Simulation summary

GLLB-SC gives vacancy-ordered double perovskite Cs2PtI6 a calculated ΔE_g (smallest vertical gap minus band gap, GLLB-SC) of 0.03 eV.
GLLB-SC gives beta-PbO in Pbcm a calculated ΔE_g (smallest vertical gap minus band gap, GLLB-SC) of 0.24 eV.